Relaxed structures from a DFT study of these cases:
- the etch step (*Si)2(*SiH)SiCl + Cl2(g) → (*Si)(*SiH)SiCl2 + *SiCl (Cl2 breaking the Si-Si back bond) on Si(100)-(2×1), with one H on each dimer atom
- the etch step Cl2(g) → Cl (held as an anion, near the surface but with no covalent bond to it) + Cl (on its neighbour Si), with the surface's Si-Si parted (the first reaction of Cl2 near the Si-Si back bond of (*Si)2(*SiH)SiCl) on Si(100)-(2×1), with one H on each dimer atom

They can include metastable forms and reference structures, such as a clean host or a free molecule. Learned potentials proposed many of the starting structures, and made any amorphous part.

A slab (Cl3H23Si56), relaxed in r2SCAN+rVV10 with the first 32 atoms held:
82
Lattice="10.8715 0 0 0 10.8715 0 0 0 25" pbc="T T F"
H 0.806 0.806 6.005
H 6.239 0.804 6
H 1.912 1.912 6.005
H 7.35 1.914 6
H 3.524 3.524 6.005
H 8.957 3.522 6
H 4.63 4.63 6.005
H 10.068 4.632 6
H 0.804 6.239 6
H 6.242 6.242 6.005
H 7.348 7.348 6.005
H 1.914 7.35 6
H 3.522 8.957 6
H 8.959 8.959 6.005
H 4.632 10.068 6
H 10.066 10.066 6.005
Si 0 0 6.928
Si 5.436 0 6.928
Si 2.718 2.718 6.928
Si 8.154 2.718 6.928
Si 0 5.436 6.928
Si 5.436 5.436 6.928
Si 2.718 8.154 6.928
Si 8.154 8.154 6.928
Si 4.077 1.359 8.287
Si 9.513 1.359 8.287
Si 1.359 4.077 8.287
Si 6.795 4.077 8.287
Si 4.077 6.795 8.287
Si 9.513 6.795 8.287
Si 1.359 9.513 8.287
Si 6.795 9.513 8.287
Si 2.718 0.029 9.61
Si 8.128 0.021 9.633
Si 2.695 5.445 9.648
Si 0.035 8.105 9.642
Si 5.436 8.142 9.622
Si 5.452 2.704 9.651
Si 10.849 2.756 9.651
Si 8.171 5.413 9.694
Si 1.356 1.391 10.942
Si 9.497 9.479 10.879
Si 4.109 9.562 10.925
Si 4.042 4.052 10.952
Si 6.724 6.75 11.005
Si 6.812 1.379 11.069
Si 9.579 4.103 11.141
Si 1.375 6.768 11.1
Si 10.823 0.01 12.167
Si 8.184 8.096 12.223
Si 2.75 2.684 12.328
Si 2.725 8.297 12.289
Si 5.284 5.403 12.379
Si 5.474 10.799 12.383
Si 8.152 2.76 12.474
Si 0.126 5.396 12.637
Si 1.233 9.577 13.601
Si 4.028 1.236 13.67
Si 9.571 1.286 13.668
Si 4.106 7.048 13.694
Si 6.924 9.433 13.662
Si 6.68 4.12 13.776
Si 9.443 6.827 13.759
Si 1.598 3.905 13.996
Si 2.198 0.369 14.907
Si 5.979 7.726 14.948
Si 10.36 8.671 14.897
Si 8.671 10.38 14.902
Si 0.487 2.072 14.956
Si 5.231 2.717 14.993
Si 7.609 5.944 14.975
Cl 2.439 6.844 15.03
Si 3.395 3.912 15.807
H 5.908 2.073 16.157
H 10.864 2.345 16.332
H 5.602 8.19 16.311
H 10.803 8.358 16.287
H 2.577 10.747 16.26
H 8.269 10.757 16.288
H 7.971 5.6 16.38
Cl 4.391 5.39 16.914
Cl 2.597 2.83 17.394

A slab (Cl3H23Si56), relaxed in r2SCAN+rVV10 with the first 32 atoms held:
82
Lattice="10.8715 0 0 0 10.8715 0 0 0 25" pbc="T T F"
H 0.806 0.806 6.005
H 6.239 0.804 6
H 1.912 1.912 6.005
H 7.35 1.914 6
H 3.524 3.524 6.005
H 8.957 3.522 6
H 4.63 4.63 6.005
H 10.068 4.632 6
H 0.804 6.239 6
H 6.242 6.242 6.005
H 7.348 7.348 6.005
H 1.914 7.35 6
H 3.522 8.957 6
H 8.959 8.959 6.005
H 4.632 10.068 6
H 10.066 10.066 6.005
Si 0 0 6.928
Si 5.436 0 6.928
Si 2.718 2.718 6.928
Si 8.154 2.718 6.928
Si 0 5.436 6.928
Si 5.436 5.436 6.928
Si 2.718 8.154 6.928
Si 8.154 8.154 6.928
Si 4.077 1.359 8.287
Si 9.513 1.359 8.287
Si 1.359 4.077 8.287
Si 6.795 4.077 8.287
Si 4.077 6.795 8.287
Si 9.513 6.795 8.287
Si 1.359 9.513 8.287
Si 6.795 9.513 8.287
Si 8.131 0.023 9.644
Si 5.461 2.693 9.643
Si 10.847 2.742 9.643
Si 8.175 5.413 9.643
Si 2.695 5.459 9.643
Si 0.023 8.131 9.643
Si 5.412 8.176 9.644
Si 2.741 10.849 9.642
Si 1.357 1.358 10.916
Si 4.079 4.077 10.914
Si 6.794 6.795 10.919
Si 9.513 9.512 10.918
Si 6.796 1.359 11.086
Si 9.51 4.077 11.083
Si 1.359 6.795 11.084
Si 4.077 9.513 11.083
Si 2.723 2.714 12.227
Si 5.438 5.428 12.236
Si 8.154 8.153 12.233
Si 0.001 10.87 12.235
Si 8.155 2.717 12.49
Si 10.865 5.441 12.481
Si 2.714 8.158 12.484
Si 5.438 10.867 12.484
Si 9.592 1.281 13.728
Si 4 1.43 13.721
Si 1.422 3.992 13.709
Si 6.722 4.152 13.735
Si 4.162 6.732 13.72
Si 9.432 6.872 13.729
Si 6.872 9.433 13.726
Si 1.28 9.59 13.731
Si 2.213 0.506 14.948
Si 0.51 2.209 14.95
Si 4.936 3.209 14.946
Si 3.231 4.917 14.892
Si 8.661 10.363 14.947
Si 7.648 5.943 14.957
Si 5.947 7.649 14.957
Si 10.364 8.658 14.951
H 2.596 0.131 16.34
H 0.134 2.6 16.339
H 5.277 2.841 16.349
H 8.043 5.563 16.343
H 5.557 8.046 16.338
H 10.741 8.28 16.344
H 8.281 10.743 16.34
Cl 2.633 5.463 16.831
Cl 5.268 5.448 18.221
Cl 7.039 5.398 19.176

A slab (Cl3H23Si56), relaxed in r2SCAN+rVV10 with the first 32 atoms held:
82
Lattice="10.8715 0 0 0 10.8715 0 0 0 25" pbc="T T F"
H 0.806 0.806 6.005
H 6.239 0.804 6
H 1.912 1.912 6.005
H 7.35 1.914 6
H 3.524 3.524 6.005
H 8.957 3.522 6
H 4.63 4.63 6.005
H 10.068 4.632 6
H 0.804 6.239 6
H 6.242 6.242 6.005
H 7.348 7.348 6.005
H 1.914 7.35 6
H 3.522 8.957 6
H 8.959 8.959 6.005
H 4.632 10.068 6
H 10.066 10.066 6.005
Si 0 0 6.928
Si 5.436 0 6.928
Si 2.718 2.718 6.928
Si 8.154 2.718 6.928
Si 0 5.436 6.928
Si 5.436 5.436 6.928
Si 2.718 8.154 6.928
Si 8.154 8.154 6.928
Si 4.077 1.359 8.287
Si 9.513 1.359 8.287
Si 1.359 4.077 8.287
Si 6.795 4.077 8.287
Si 4.077 6.795 8.287
Si 9.513 6.795 8.287
Si 1.359 9.513 8.287
Si 6.795 9.513 8.287
Si 8.131 0.023 9.643
Si 5.461 2.693 9.643
Si 10.849 2.741 9.645
Si 8.177 5.412 9.643
Si 2.694 5.459 9.643
Si 0.022 8.131 9.643
Si 5.412 8.177 9.644
Si 2.74 10.851 9.643
Si 1.359 1.36 10.921
Si 4.076 4.074 10.914
Si 6.797 6.796 10.918
Si 9.514 9.513 10.919
Si 6.798 1.359 11.084
Si 9.511 4.077 11.084
Si 1.356 6.793 11.082
Si 4.076 9.515 11.082
Si 2.722 2.718 12.236
Si 5.437 5.43 12.228
Si 8.155 8.154 12.236
Si 0 10.87 12.236
Si 5.438 0.001 12.483
Si 8.161 2.714 12.488
Si 10.867 5.435 12.487
Si 2.71 8.159 12.476
Si 9.596 1.281 13.733
Si 4.004 1.432 13.727
Si 1.424 3.994 13.725
Si 6.717 4.144 13.724
Si 4.151 6.727 13.705
Si 9.441 6.876 13.732
Si 6.874 9.441 13.724
Si 1.281 9.587 13.729
Si 2.218 0.5 14.945
Si 4.93 3.222 14.947
Si 3.228 4.931 14.91
Si 7.626 5.959 14.915
Si 5.926 7.66 14.937
Si 0.517 2.201 14.957
Si 10.367 8.661 14.959
Si 8.663 10.364 14.951
H 2.599 0.121 16.337
H 7.948 5.603 16.341
H 5.551 8.022 16.334
H 10.745 8.279 16.35
H 8.279 10.744 16.343
H 0.154 2.56 16.354
H 5.286 2.873 16.352
Cl 2.693 5.496 16.839
Cl 9.544 4.846 17.585
Cl 10.855 4.096 18.933

A slab (Cl3H23Si56), relaxed in r2SCAN+rVV10 with the first 32 atoms held:
82
Lattice="10.8715 0 0 0 10.8715 0 0 0 25" pbc="T T F"
H 0.806 0.806 6.005
H 6.239 0.804 6
H 1.912 1.912 6.005
H 7.35 1.914 6
H 3.524 3.524 6.005
H 8.957 3.522 6
H 4.63 4.63 6.005
H 10.068 4.632 6
H 0.804 6.239 6
H 6.242 6.242 6.005
H 7.348 7.348 6.005
H 1.914 7.35 6
H 3.522 8.957 6
H 8.959 8.959 6.005
H 4.632 10.068 6
H 10.066 10.066 6.005
Si 0 0 6.928
Si 5.436 0 6.928
Si 2.718 2.718 6.928
Si 8.154 2.718 6.928
Si 0 5.436 6.928
Si 5.436 5.436 6.928
Si 2.718 8.154 6.928
Si 8.154 8.154 6.928
Si 4.077 1.359 8.287
Si 9.513 1.359 8.287
Si 1.359 4.077 8.287
Si 6.795 4.077 8.287
Si 4.077 6.795 8.287
Si 9.513 6.795 8.287
Si 1.359 9.513 8.287
Si 6.795 9.513 8.287
Si 8.131 0.022 9.643
Si 5.46 2.693 9.643
Si 10.848 2.742 9.644
Si 8.174 5.414 9.643
Si 2.695 5.46 9.643
Si 0.023 8.132 9.643
Si 5.412 8.176 9.645
Si 2.741 10.849 9.643
Si 1.358 1.357 10.918
Si 4.079 4.078 10.914
Si 6.794 6.795 10.921
Si 9.512 9.512 10.919
Si 6.794 1.356 11.084
Si 9.51 4.077 11.082
Si 1.361 6.798 11.082
Si 4.077 9.514 11.084
Si 2.723 2.717 12.228
Si 5.435 5.432 12.236
Si 8.155 8.153 12.237
Si 0 10.87 12.235
Si 8.152 2.715 12.483
Si 10.866 5.443 12.477
Si 2.718 8.158 12.486
Si 5.44 10.865 12.488
Si 9.584 1.28 13.724
Si 4.01 1.437 13.724
Si 1.426 4.002 13.706
Si 6.721 4.15 13.727
Si 4.159 6.73 13.726
Si 9.439 6.873 13.729
Si 6.873 9.43 13.734
Si 1.278 9.584 13.732
Si 2.195 0.528 14.914
Si 0.494 2.227 14.938
Si 4.932 3.224 14.947
Si 3.223 4.926 14.911
Si 7.654 5.936 14.945
Si 5.953 7.637 14.957
Si 10.365 8.658 14.959
Si 8.661 10.363 14.952
H 2.553 0.202 16.34
H 0.131 2.601 16.335
H 8.033 5.554 16.337
H 8.282 10.747 16.343
H 5.28 2.868 16.353
H 5.593 8 16.355
H 10.747 8.28 16.35
Cl 2.66 5.46 16.84
Cl 3.294 9.456 17.603
Cl 4.034 8.148 18.956

A slab (Cl3H23Si56), relaxed in r2SCAN+rVV10 with the first 32 atoms held:
82
Lattice="10.8715 0 0 0 10.8715 0 0 0 25" pbc="T T F"
H 0.806 0.806 6.005
H 6.239 0.804 6
H 1.912 1.912 6.005
H 7.35 1.914 6
H 3.524 3.524 6.005
H 8.957 3.522 6
H 4.63 4.63 6.005
H 10.068 4.632 6
H 0.804 6.239 6
H 6.242 6.242 6.005
H 7.348 7.348 6.005
H 1.914 7.35 6
H 3.522 8.957 6
H 8.959 8.959 6.005
H 4.632 10.068 6
H 10.066 10.066 6.005
Si 0 0 6.928
Si 5.436 0 6.928
Si 2.718 2.718 6.928
Si 8.154 2.718 6.928
Si 0 5.436 6.928
Si 5.436 5.436 6.928
Si 2.718 8.154 6.928
Si 8.154 8.154 6.928
Si 4.077 1.359 8.287
Si 9.513 1.359 8.287
Si 1.359 4.077 8.287
Si 6.795 4.077 8.287
Si 4.077 6.795 8.287
Si 9.513 6.795 8.287
Si 1.359 9.513 8.287
Si 6.795 9.513 8.287
Si 8.131 0.024 9.644
Si 5.462 2.694 9.643
Si 10.847 2.742 9.643
Si 8.175 5.413 9.643
Si 2.695 5.459 9.643
Si 0.023 8.131 9.642
Si 5.413 8.175 9.644
Si 2.741 10.849 9.643
Si 1.356 1.358 10.917
Si 4.082 4.078 10.916
Si 6.794 6.793 10.921
Si 9.512 9.513 10.917
Si 6.799 1.362 11.086
Si 9.509 4.076 11.084
Si 1.358 6.795 11.081
Si 4.077 9.514 11.081
Si 2.723 2.715 12.226
Si 5.442 5.426 12.241
Si 8.154 8.154 12.232
Si -0.001 10.87 12.236
Si 8.156 2.72 12.495
Si 10.862 5.442 12.48
Si 2.715 8.156 12.479
Si 5.441 10.869 12.48
Si 9.588 1.277 13.733
Si 4.007 1.433 13.717
Si 1.43 4.005 13.707
Si 6.726 4.152 13.747
Si 4.157 6.729 13.716
Si 9.432 6.874 13.729
Si 6.874 9.437 13.724
Si 1.28 9.584 13.726
Si 2.227 0.494 14.939
Si 0.53 2.198 14.918
Si 4.93 3.214 14.946
Si 3.231 4.925 14.91
Si 5.94 7.653 14.946
Si 7.644 5.956 14.957
Si 10.366 8.657 14.951
Si 8.661 10.359 14.954
H 2.597 0.131 16.338
H 0.198 2.58 16.335
H 5.554 8.035 16.335
H 10.747 8.277 16.343
H 8.276 10.733 16.345
H 5.257 2.848 16.352
H 8.019 5.618 16.357
Cl 2.678 5.457 16.846
Cl 9.079 2.96 17.284
Cl 7.423 3.369 18.37

A slab (Cl3H23Si56), relaxed in r2SCAN+rVV10 with the first 32 atoms held:
82
Lattice="10.8715 0 0 0 10.8715 0 0 0 25" pbc="T T F"
H 0.806 0.806 6.005
H 6.239 0.804 6
H 1.912 1.912 6.005
H 7.35 1.914 6
H 3.524 3.524 6.005
H 8.957 3.522 6
H 4.63 4.63 6.005
H 10.068 4.632 6
H 0.804 6.239 6
H 6.242 6.242 6.005
H 7.348 7.348 6.005
H 1.914 7.35 6
H 3.522 8.957 6
H 8.959 8.959 6.005
H 4.632 10.068 6
H 10.066 10.066 6.005
Si 0 0 6.928
Si 5.436 0 6.928
Si 2.718 2.718 6.928
Si 8.154 2.718 6.928
Si 0 5.436 6.928
Si 5.436 5.436 6.928
Si 2.718 8.154 6.928
Si 8.154 8.154 6.928
Si 4.077 1.359 8.287
Si 9.513 1.359 8.287
Si 1.359 4.077 8.287
Si 6.795 4.077 8.287
Si 4.077 6.795 8.287
Si 9.513 6.795 8.287
Si 1.359 9.513 8.287
Si 6.795 9.513 8.287
Si 10.856 2.736 9.65
Si 2.716 5.411 9.612
Si 8.178 5.414 9.634
Si 0.006 8.153 9.628
Si 5.401 8.201 9.643
Si 2.737 10.863 9.643
Si 8.136 0.023 9.687
Si 5.46 2.683 9.653
Si 1.393 1.386 10.945
Si 4.084 4.056 10.939
Si 6.806 6.825 10.884
Si 1.326 6.73 10.954
Si 9.574 9.549 10.988
Si 6.744 1.341 11.138
Si 9.498 4.059 11.071
Si 4.057 9.541 11.092
Si 5.479 5.434 12.187
Si 8.13 8.2 12.224
Si 0.126 0.034 12.345
Si 2.703 2.748 12.312
Si 2.697 8.033 12.298
Si 10.833 5.477 12.421
Si 8.165 2.689 12.485
Si 5.333 0.033 12.608
Si 4.183 6.754 13.61
Si 1.387 4.116 13.703
Si 6.771 4.184 13.686
Si 9.382 6.871 13.681
Si 1.274 9.28 13.664
Si 6.853 9.465 13.746
Si 9.619 1.291 13.769
Si 3.927 1.55 13.933
Si 4.985 3.38 14.929
Si 3.235 5.045 14.865
Si 7.634 5.959 14.928
Si 5.926 7.652 14.916
Si 10.307 8.597 14.941
Si 0.276 2.534 15.047
Si 8.668 10.358 14.962
Cl 2.794 9.547 15.108
Si 2.335 1.672 15.796
H 10.496 3.194 16.218
H 5.343 3.082 16.346
H 8.03 5.577 16.314
H 5.491 7.992 16.3
H 10.74 8.196 16.309
H 2.82 2.947 16.396
H 8.309 10.718 16.364
Cl 2.705 5.75 16.75
Cl 2.247 0.558 17.543

A slab (Cl3H23Si56), relaxed in r2SCAN+rVV10 with the first 32 atoms held:
82
Lattice="10.8715 0 0 0 10.8715 0 0 0 25" pbc="T T F"
H 0.806 0.806 6.005
H 6.239 0.804 6
H 1.912 1.912 6.005
H 7.35 1.914 6
H 3.524 3.524 6.005
H 8.957 3.522 6
H 4.63 4.63 6.005
H 10.068 4.632 6
H 0.804 6.239 6
H 6.242 6.242 6.005
H 7.348 7.348 6.005
H 1.914 7.35 6
H 3.522 8.957 6
H 8.959 8.959 6.005
H 4.632 10.068 6
H 10.066 10.066 6.005
Si 0 0 6.928
Si 5.436 0 6.928
Si 2.718 2.718 6.928
Si 8.154 2.718 6.928
Si 0 5.436 6.928
Si 5.436 5.436 6.928
Si 2.718 8.154 6.928
Si 8.154 8.154 6.928
Si 4.077 1.359 8.287
Si 9.513 1.359 8.287
Si 1.359 4.077 8.287
Si 6.795 4.077 8.287
Si 4.077 6.795 8.287
Si 9.513 6.795 8.287
Si 1.359 9.513 8.287
Si 6.795 9.513 8.287
Si 2.718 0.029 9.61
Si 8.128 0.021 9.633
Si 2.695 5.445 9.648
Si 0.035 8.105 9.642
Si 5.436 8.142 9.622
Si 5.452 2.704 9.651
Si 10.85 2.756 9.651
Si 8.172 5.413 9.694
Si 1.356 1.391 10.942
Si 9.497 9.479 10.879
Si 4.109 9.562 10.925
Si 4.042 4.052 10.952
Si 6.724 6.75 11.005
Si 6.812 1.379 11.069
Si 9.579 4.103 11.141
Si 1.375 6.767 11.1
Si 10.823 0.01 12.167
Si 8.184 8.096 12.223
Si 2.75 2.684 12.329
Si 2.725 8.297 12.289
Si 5.284 5.403 12.378
Si 5.475 10.799 12.383
Si 8.152 2.76 12.474
Si 0.127 5.395 12.637
Si 1.234 9.577 13.601
Si 4.028 1.236 13.67
Si 9.571 1.286 13.668
Si 4.106 7.048 13.694
Si 6.924 9.433 13.662
Si 6.68 4.12 13.775
Si 9.443 6.827 13.759
Si 1.598 3.904 13.997
Si 2.199 0.369 14.907
Si 5.979 7.726 14.948
Si 10.36 8.67 14.897
Si 8.671 10.379 14.902
Si 0.488 2.071 14.957
Si 5.232 2.717 14.993
Si 7.609 5.944 14.975
Cl 2.439 6.844 15.029
Si 3.395 3.91 15.808
H 5.91 2.073 16.156
H 10.864 2.344 16.332
H 5.602 8.189 16.311
H 10.804 8.357 16.287
H 2.578 10.746 16.26
H 8.269 10.757 16.288
H 7.971 5.6 16.38
Cl 4.388 5.389 16.916
Cl 2.598 2.825 17.394
